{"formula": "Al2AsGa2Sb3", "sg": "C2, monoclinic", "xc": "PBEsol", "formation energy per atom [eV per atom]": -0.16}
{"formula": "Al3CeFe2", "sg": "P6/mmm, hexagonal", "xc": "PBEsol", "remark": "not the ground state", "mass density [g/cc]": 5.788, "average nearest-neighbor distance [Å]": 2.607, "unit cell dimension a [Å]": 5.211, "c-axis lattice parameter [Å]": 4.060, "average of the 6 shortest interatomic distances from the Fe site [Å]": 2.527}
{"formula": "Mn2W5", "sg": "C2/m", "case": "on the lattice of V2W5", "xc": "PBEsol", "electronic DOS in a window of about ±0.2 eV centered on the Fermi energy [states/eV per atom]": 0.976, "DOS spin polarization near E_F [%]": 47.06, "maximum site-projected spin moment [μB]": 1.277}
{"formula": "HfMn2Zn3", "sg": "P4/mmm, tetragonal", "xc": "PBEsol+DMFT", "max. long-lived d moment (PM state) [μB]": 3.073, "maximum instantaneous local moment of a d shell [μB]": 3.299}